Computed values

r²SCAN+rVV10 run on a-Si3N4 with 4.3 NH2/nm² and 4.3 NH/nm², surface Si atom (bonded to 3 N, and to O of the adsorbate; 1.4 Å below the adsorbate-free surface's top heavy atom) beside intact adsorbed RuO4, adsorbed at a surface density of 0.86 × 10¹⁴ per cm² (remark: one small patch, and a learned potential made the glass; the surface is metastable, as it has a lower form; a bond of the surface opens) finished: Si-N bond length (min) = 1.71 Å, maximum Si–N bond length = 1.79 Å, Si–O(ads) bond length = 1.66 Å